DFT results

Compound	Case	Method	Remark	Result
Ga-substituted 4H-SiC (P63mc, 6.25% of C atoms replaced, dopant density 3.0×10²¹ cm⁻³)	periodic supercell, dopant charge state q = 0, h site next to 4 Si, undoped r2SCAN cell parameters, site point group 3m, SOC not included	TASK on r2SCAN geometries	not checked against measurements; another form is close in energy, and other methods may prefer it; the valence band edge is ill-defined	calculated mean energy of the third-lowest minority-spin impurity band in the gap (above the valence band edge) 1.91 eV; calculated bottom of the third-lowest minority-spin impurity band in the gap (above the valence band edge) 0.83 eV; calculated top of the third-lowest minority-spin impurity band in the gap (above the valence band edge) 2.77 eV; filling of the third-lowest minority-spin impurity band in the gap 41 %; share on Ga of the third-lowest minority-spin impurity band in the gap 37 %; share on Ga's neighbors of the third-lowest minority-spin impurity band in the gap 31 %
vanadium–gold neutral-atom pair in isolation	lowest electronic state found, head-on collision, vs. center-of-mass energy	scalar-relativistic ωB97M-V	not checked against measurements	distance of closest approach (at 1000 eV) 0.644 Å; distance of closest approach (at 3000 eV) 0.4613 Å
Hf–O bond cleavage by F⁻ in the hafnium silicate cluster model Hf(OH)3-OSi(OH)3 in aqueous solution	pathway with the entering group first bound to the metal, at 1 M etchant with 3 more explicit waters	PBE0-D3(BJ)/SMD//B3LYP-D4	this method missed its lab check; includes the metal's uptake of water; the metal may hold too few waters; forms with a further bridge, which can be much lower, were left out	Gibbs energy of the reactant complex relative to the separated reactants (25 °C) -18.9 kJ/mol; Gibbs energy of the first transition state relative to the separated reactants (Hf-F forms, 25 °C) 5.1 kJ/mol; Gibbs energy of the first intermediate relative to the separated reactants (with the bond whole and a new group other than water on the metal, 25 °C) -59.8 kJ/mol; Gibbs energy of the second transition state relative to the separated reactants (2 H transfers, 25 °C) -30.9 kJ/mol; Gibbs energy of the second intermediate relative to the separated reactants (with the bond whole and a new group other than water on the metal, 25 °C) -34.7 kJ/mol; Gibbs energy of the third transition state relative to the separated reactants (Hf-O breaks, 25 °C) -15.3 kJ/mol
antipolar Pbca Hf0.5Zr0.5O2 (100) slab in vacuum (6 cation layers)	bare slab biaxially strained by -1.5%, Hf and Zr on alternating cation planes, indices based on a 10.0 × 5.2 × 5.1 Å unit cell	r2SCAN+rVV10	not checked against measurements	mean bond length of O bound to 2 cations (at the face with the lower vacuum level) 1.99 Å; mean Bader charge of O bound to 2 cations (at the face with the lower vacuum level) -1.24 e; mean bond length of O bound to 4 cations (at the face with the lower vacuum level) 2.20 Å; mean Bader charge of O bound to 4 cations (at the face with the lower vacuum level) -1.36 e